| crystal | space group | method | result |
|---|---|---|---|
| C12H12CoO6 | P21/c, No. 14 | r2SCAN+rVV10 | electron density-of-states effective mass 6.5 m₀; CB effective density of states at 300 K 4.2e+20 per cm³; energy difference from the first conduction band to the next with the same spin 0.00 eV; energy separation to the opposite-spin conduction band minimum 0.07 eV; hole effective mass m_h* 12 m₀; density-of-states mass m_d* for holes 4.7 m₀ |
| 1T-zirconium(IV) selenide | P-3m1, No. 164 | r2SCAN+rVV10 | electron density-of-states effective mass 1.7 m₀; CB effective density of states at 300 K 5.4e+19 per cm³; splitting between the lowest and second-lowest conduction bands 2.10 eV; hole effective mass m_h* 0.54 m₀; density-of-states mass m_d* for holes 1.9 m₀; VB effective density of states at 300 K 6.3e+19 per cm³ |
| ZrHgF6 | Fm-3m, No. 225 | DFT-r2SCAN | electron density-of-states effective mass 1.8 m₀; CB effective density of states at 300 K 6e+19 per cm³; splitting between the lowest and second-lowest conduction bands 2.23 eV; hole effective mass m_h* 1.2 m₀; density-of-states mass m_d* for holes 11 m₀; VB effective density of states at 300 K 9.3e+20 per cm³ |
| V2HfNa3S6 | C2/m, No. 12 | DFT-r2SCAN | electron density-of-states effective mass 10 m₀; CB effective density of states at 300 K 8.2e+20 per cm³; energy difference from the first conduction band to the next with the same spin 0.85 eV; hole effective mass m_h* 4.0 m₀; density-of-states mass m_d* for holes 3.2 m₀; VB effective density of states at 300 K 1.5e+20 per cm³ |
| RbNaPH | P3m1 | r2SCAN+rVV10 | electron density-of-states effective mass 0.33 m₀; CB effective density of states at 300 K 4.8e+18 per cm³; splitting between the lowest and second-lowest conduction bands 1.28 eV; hole effective mass m_h* 1.8 m₀; density-of-states mass m_d* for holes 2.9 m₀; VB effective density of states at 300 K 1.2e+20 per cm³ |
| In2ScK3O6 | C2/m, No. 12 | DFT-r2SCAN | electron density-of-states effective mass 0.40 m₀; CB effective density of states at 300 K 6.2e+18 per cm³; splitting between the lowest and second-lowest conduction bands 2.01 eV; hole effective mass m_h* 3.0 m₀; density-of-states mass m_d* for holes 5.2 m₀; VB effective density of states at 300 K 3e+20 per cm³ |
| Ba2MnTiO6 | R-3m | r2SCAN+U | electron density-of-states effective mass 10 m₀; CB effective density of states at 300 K 8.4e+20 per cm³; energy difference from the first conduction band to the next with the same spin 0.00 eV; hole effective mass m_h* 3.3 m₀; density-of-states mass m_d* for holes 3.0 m₀; VB effective density of states at 300 K 1.3e+20 per cm³ |
| TiKCl3 | P1, No. 1 | r2SCAN+U+rVV10 | electron density-of-states effective mass 14 m₀; CB effective density of states at 300 K 1.3e+21 per cm³; energy difference from the first conduction band to the next with the same spin 0.00 eV; hole effective mass m_h* 19 m₀; density-of-states mass m_d* for holes 8.2 m₀; VB effective density of states at 300 K 5.9e+20 per cm³ |
| Li3Ta7O19 | P63/m | DFT-r2SCAN | electron density-of-states effective mass 1.9 m₀; CB effective density of states at 300 K 6.7e+19 per cm³; splitting between the lowest and second-lowest conduction bands 0.18 eV; hole effective mass m_h* 3.3 m₀; density-of-states mass m_d* for holes 5.9 m₀; VB effective density of states at 300 K 3.6e+20 per cm³ |
| ZrZnBa2Te5 | Cmc21, No. 36 | r2SCAN+rVV10 | electron density-of-states effective mass 1.0 m₀; CB effective density of states at 300 K 2.6e+19 per cm³; splitting between the lowest and second-lowest conduction bands 0.08 eV; hole effective mass m_h* 0.86 m₀; density-of-states mass m_d* for holes 1.3 m₀; VB effective density of states at 300 K 3.6e+19 per cm³ |
| IrAsP | P21/c, No. 14 | DFT-r2SCAN | electron density-of-states effective mass 0.94 m₀; CB effective density of states at 300 K 2.3e+19 per cm³; splitting between the lowest and second-lowest conduction bands 1.01 eV; hole effective mass m_h* 0.41 m₀; density-of-states mass m_d* for holes 0.50 m₀; VB effective density of states at 300 K 8.9e+18 per cm³ |
| CoAcCsO4 | P21/m, No. 11 | r2SCAN+U | electron density-of-states effective mass 20 m₀; CB effective density of states at 300 K 2.2e+21 per cm³; energy difference from the first conduction band to the next with the same spin 0.00 eV; hole effective mass m_h* 37 m₀; density-of-states mass m_d* for holes 21 m₀; VB effective density of states at 300 K 2.4e+21 per cm³ |
| VHf2NaF11 | C2/m, No. 12 | r2SCAN+U | electron density-of-states effective mass 13 m₀; CB effective density of states at 300 K 1.1e+21 per cm³; energy difference from the first conduction band to the next with the same spin 0.00 eV; density-of-states mass m_d* for holes 31 m₀; VB effective density of states at 300 K 4.4e+21 per cm³; spacing between the uppermost valence band and the next one of like spin 0.00 eV |
| TcLiKBr6 | P-31c, No. 163 | r2SCAN+rVV10 | electron density-of-states effective mass 10 m₀; CB effective density of states at 300 K 8e+20 per cm³; energy difference from the first conduction band to the next with the same spin 0.00 eV; hole effective mass m_h* 18 m₀; density-of-states mass m_d* for holes 9.7 m₀; VB effective density of states at 300 K 7.6e+20 per cm³ |
| InTlICl | R3m, No. 160 | r2SCAN+rVV10 | electron density-of-states effective mass 1.3 m₀; CB effective density of states at 300 K 3.9e+19 per cm³; splitting between the lowest and second-lowest conduction bands 1.65 eV; hole effective mass m_h* 0.33 m₀; density-of-states mass m_d* for holes 0.35 m₀; VB effective density of states at 300 K 5.1e+18 per cm³ |
| PtMnSrO6 | P312, No. 149 | DFT-r2SCAN | electron density-of-states effective mass 5.1 m₀; CB effective density of states at 300 K 2.9e+20 per cm³; energy difference from the first conduction band to the next with the same spin 0.00 eV; hole effective mass m_h* 11 m₀; density-of-states mass m_d* for holes 12 m₀; VB effective density of states at 300 K 1e+21 per cm³ |
| Li2PbMnF6 | R3 | r2SCAN+U | electron density-of-states effective mass 0.84 m₀; CB effective density of states at 300 K 1.9e+19 per cm³; energy difference from the first conduction band to the next with the same spin 0.58 eV; hole effective mass m_h* 37 m₀; density-of-states mass m_d* for holes 24 m₀; VB effective density of states at 300 K 2.9e+21 per cm³ |
| CH7N3O4S | P21/c, No. 14 | r2SCAN+rVV10 | electron density-of-states effective mass 4.9 m₀; CB effective density of states at 300 K 2.7e+20 per cm³; splitting between the lowest and second-lowest conduction bands 0.00 eV; hole effective mass m_h* 16 m₀; density-of-states mass m_d* for holes 17 m₀; VB effective density of states at 300 K 1.8e+21 per cm³ |
| CaAl2Si2O8 | P-1 | DFT-r2SCAN | electron density-of-states effective mass 0.49 m₀; CB effective density of states at 300 K 8.5e+18 per cm³; splitting between the lowest and second-lowest conduction bands 1.92 eV; hole effective mass m_h* 8.9 m₀; density-of-states mass m_d* for holes 9.7 m₀; VB effective density of states at 300 K 7.5e+20 per cm³ |
| alpha-Al2Ca3N4 | - | DFT-r2SCAN | electron density-of-states effective mass 0.41 m₀; CB effective density of states at 300 K 6.7e+18 per cm³; splitting between the lowest and second-lowest conduction bands 0.34 eV; hole effective mass m_h* 4.8 m₀; density-of-states mass m_d* for holes 9.5 m₀; VB effective density of states at 300 K 7.3e+20 per cm³ |
| Rb3NpF7 | Cm | DFT-r2SCAN | electron density-of-states effective mass 40 m₀; CB effective density of states at 300 K 6.4e+21 per cm³; energy difference from the first conduction band to the next with the same spin 0.00 eV; density-of-states mass m_d* for holes 45 m₀; VB effective density of states at 300 K 7.5e+21 per cm³; spacing between the uppermost valence band and the next one of like spin 0.00 eV |
| PuMnAc2S6 | R-3, No. 148 | DFT-r2SCAN | electron density-of-states effective mass 5.7 m₀; CB effective density of states at 300 K 3.4e+20 per cm³; energy difference from the first conduction band to the next with the same spin 0.06 eV; energy separation to the opposite-spin conduction band minimum 1.28 eV; hole effective mass m_h* 2.5 m₀; density-of-states mass m_d* for holes 2.5 m₀ |
| ZnTlP3O9 | Pbcm, No. 57 | DFT-r2SCAN | electron density-of-states effective mass 1.2 m₀; CB effective density of states at 300 K 3.4e+19 per cm³; splitting between the lowest and second-lowest conduction bands 0.00 eV; hole effective mass m_h* 6.5 m₀; density-of-states mass m_d* for holes 8.0 m₀; VB effective density of states at 300 K 5.6e+20 per cm³ |
| C14H11NO2S | P-1, No. 2 | r2SCAN+rVV10 | electron density-of-states effective mass 9.5 m₀; CB effective density of states at 300 K 7.4e+20 per cm³; splitting between the lowest and second-lowest conduction bands 0.00 eV; hole effective mass m_h* 6.2 m₀; density-of-states mass m_d* for holes 10 m₀; VB effective density of states at 300 K 8.5e+20 per cm³ |
| C5H6O6U | P21/c, No. 14 | r2SCAN+rVV10 | electron density-of-states effective mass 36 m₀; CB effective density of states at 300 K 5.5e+21 per cm³; splitting between the lowest and second-lowest conduction bands 0.00 eV; hole effective mass m_h* 20 m₀; in-plane hole mass 14 m₀; density-of-states mass m_d* for holes 16 m₀ |
| barium tetrafluoroborate | C2/m, No. 12 | DFT-r2SCAN | electron density-of-states effective mass 1.0 m₀; CB effective density of states at 300 K 2.7e+19 per cm³; splitting between the lowest and second-lowest conduction bands 0.70 eV; hole effective mass m_h* 17 m₀; density-of-states mass m_d* for holes 17 m₀; VB effective density of states at 300 K 1.8e+21 per cm³ |
| ordered Ba0.5Sr0.5Te2 | P4/nbm, No. 125 | r2SCAN+rVV10 | electron density-of-states effective mass 1.9 m₀; CB effective density of states at 300 K 6.6e+19 per cm³; splitting between the lowest and second-lowest conduction bands 0.14 eV; hole effective mass m_h* 0.40 m₀; density-of-states mass m_d* for holes 0.51 m₀; VB effective density of states at 300 K 9e+18 per cm³ |
| CaAc2RhO6 | P21/c | DFT-r2SCAN | electron density-of-states effective mass 3.5 m₀; CB effective density of states at 300 K 1.7e+20 per cm³; energy difference from the first conduction band to the next with the same spin 0.00 eV; energy separation to the opposite-spin conduction band minimum 2.30 eV; hole effective mass m_h* 5.6 m₀; density-of-states mass m_d* for holes 6.6 m₀ |
| Sn5(PO4)6 | R-3 | DFT-r2SCAN | electron density-of-states effective mass 1.4 m₀; CB effective density of states at 300 K 4.2e+19 per cm³; splitting between the lowest and second-lowest conduction bands 0.42 eV; hole effective mass m_h* 3.2 m₀; density-of-states mass m_d* for holes 5.6 m₀; VB effective density of states at 300 K 3.4e+20 per cm³ |
| Tl2CsSF | P21/m, No. 11 | r2SCAN+rVV10 | electron density-of-states effective mass 1.0 m₀; CB effective density of states at 300 K 2.7e+19 per cm³; splitting between the lowest and second-lowest conduction bands 0.00 eV; hole effective mass m_h* 0.74 m₀; density-of-states mass m_d* for holes 1.1 m₀; VB effective density of states at 300 K 2.9e+19 per cm³ |
| diamminemagnesium chloride | Imma, No. 74 | r2SCAN+rVV10 | electron density-of-states effective mass 0.42 m₀; CB effective density of states at 300 K 6.7e+18 per cm³; splitting between the lowest and second-lowest conduction bands 1.66 eV; hole effective mass m_h* 1.4 m₀; density-of-states mass m_d* for holes 1.6 m₀; VB effective density of states at 300 K 5.1e+19 per cm³ |
| Tl3Pb2NbS6 | C2/m | r2SCAN+rVV10 | electron density-of-states effective mass 4.5 m₀; CB effective density of states at 300 K 2.4e+20 per cm³; splitting between the lowest and second-lowest conduction bands 0.04 eV; hole effective mass m_h* 0.32 m₀; density-of-states mass m_d* for holes 0.38 m₀; VB effective density of states at 300 K 5.8e+18 per cm³ |